First-principles data

hybrid DFT (HSE06) run on trigonal thallium bismuth protactinium oxide (Tl3BiPa2O9) [#164] finished: calculated band gap = 2.11 eV
r²SCAN+rVV10 run on orthorhombic barium phosphide (Ba4P3) [#55] finished: energy above hull = 0.0 meV/atom, cohesive energy = 4.07 eV/atom, density = 4.55 g/cm³
r²SCAN+rVV10 run on monoclinic intermetallic Ba2PtBi2 [#12] finished: states at the Fermi level per eV per atom of its element (Ba 5d) = 0.27, states at the Fermi level per eV per atom of its element (Pt 5d) = 0.35, states at the Fermi level per eV per atom of its element (Bi 6s) = 0.018, states at the Fermi level per eV per atom of its element (Bi 6p) = 0.49
DFT (r2SCAN) run on tetragonal intermetallic FeNi3Zn2 [#123] finished: field gradient Vzz (Fe) = 2.10 ×10²¹ V/m², field gradient's asymmetry (Fe) = 0.00, field gradient Vzz (Zn) = -1.30 ×10²¹ V/m², field gradient's asymmetry (Zn) = 0.00, quadrupole coupling size (Zn) = 3.85 MHz, highest NQR line (Zn) = 1.15 MHz
DFT (r2SCAN) run on hexagonal chromium indium gallium nitride (Cr4InGaN2) [#187] finished: nearest neighbours (Cr–N) = 2.02 Å, nearest neighbours (Cr–Ga) = 2.67 Å, nearest neighbours (Cr–In) = 2.87 Å
r²SCAN+U run on triclinic Y2Co(SO4)2(TeO3)2 [#2] finished: Curie Weiss temperature = -2.8 K
DFT (r2SCAN) run on Rh4IrZn5 [P4/mmm] finished: plasma frequency = 6.99 eV, rms Fermi velocity = 7.14 ×10⁵ m/s, resistivity times mean free path = 7.68 ×10⁻¹⁶ Ω m², lowest plasma frequency = 6.16 eV, highest plasma frequency = 7.37 eV, resistivity times mean free path along best axis = 6.86 ×10⁻¹⁶ Ω m²
DFT (r2SCAN) run on trigonal hafnium zirconium carbide (HfZrC) [#156] finished: bulk modulus = 136 GPa
DFT (r2SCAN) run on orthorhombic intermetallic Ni3Rh2Cu [#70] finished: states at the Fermi level per eV per atom of its element (Ni 3d) = 0.96, states at the Fermi level per eV per atom of its element (Rh 4d) = 0.87, states at the Fermi level per eV per atom of its element (Cu 3d) = 0.26
DFT (r2SCAN) run on monoclinic iron nickel phosphide (FeNiP4) [#10] finished: states at the Fermi level = 0.14 per eV per atom
DFT (r2SCAN) run on monoclinic calcium palladium nitride (Ca4PdN) [#15] finished: bulk modulus = 42 GPa
r²SCAN+rVV10 run on tetragonal Sn5GeSb4 [#139] finished: electrons per atom (filled shells, Ge 4p) = 2.7, band centre from the Fermi level (filled shells, Ge 4p) = -2.70 eV, electrons per atom (filled shells, Sb 5s) = 1.7, band centre from the Fermi level (filled shells, Sb 5s) = -9.13 eV, electrons per atom (filled shells, Sb 5p) = 3.3, band centre from the Fermi level (filled shells, Sb 5p) = -2.96 eV
DFT (r2SCAN) run on orthorhombic barium copper telluride (BaCu4Te3) [#63] finished: electrons per atom (filled shells, Te 5p) = 5.0, band centre from the valence band top (filled shells, Te 5p) = -3.60 eV
r²SCAN+U run on monoclinic CuNi2(PO4)2 [#14] finished: hole mass (along b) = 3.0 m_e, hole mass (at 26° from the normal to the ab plane) = 5.1 m_e, hole mass (at 26° from a) = 19 m_e
DFT (r2SCAN) run on trigonal titanium niobium gallium carbide (TiNb3Ga2C2) [#156] finished: interband ε2 (0.5 eV) = 59, interband ε2 (0.75 eV) = 34, interband ε2 (1 eV) = 28, interband ε2 (1.25 eV) = 27, interband ε2 (1.5 eV) = 22, interband ε2 (2 eV) = 18
r²SCAN+rVV10 run on orthorhombic Sn2Se3S [#31] finished: formation energy = -0.46 eV/atom
DFT (r2SCAN) run on orthorhombic bismuth copper platinum sulfide (BiCuPtS3) [#19] finished: mean Bader basin volume (Bi) = 23.1 Å³, mean Bader basin volume (Cu) = 13.3 Å³, mean Bader basin volume (Pt) = 20.1 Å³, mean Bader basin volume (S) = 21.6 Å³
DFT (r2SCAN) run on tetragonal lithium lanthanum nickel silicide (LiLa2Ni4Si3) [#115] finished: resistivity times mean free path along worst axis = 24.2 ×10⁻¹⁶ Ω m²
r²SCAN with spin–orbit coupling run on monoclinic MgTeO4 [#13] finished: valence spin splitting = 0.00 meV, valence spin splitting coefficient α = 0.00 eV Å, conduction spin splitting = 0.00 meV, conduction spin splitting coefficient α = 0.00 eV Å
DFT (r2SCAN) run on triclinic strontium cadmium technetium oxide (Sr2CdTcO6) [#2] finished: volume = 13.5 Å³/atom
DFT (r2SCAN) run on orthorhombic intermetallic Nb5Pd [#65] finished: colour CIELAB (L*) = 85, colour CIELAB (a*) = 2, colour CIELAB (b*) = 5, colour CIELAB (C*) = 6
DFT (r2SCAN) run on ScTa2Fe9 [R-3m] finished: mean Bader basin volume (Sc) = 10.8 Å³, mean Bader basin volume (Ta) = 15.7 Å³, mean Bader basin volume (Fe) = 13.3 Å³
DFT (r2SCAN) run on tetragonal rubidium aluminum hydride (Rb2AlH5) [#123] finished: distance to the next valence band = 2.38 eV
hybrid DFT (HSE06) run on CsMgH3 [R-3m] finished: calculated least direct gap = 4.27 eV, calculated band gap with spin-orbit coupling = 3.67 eV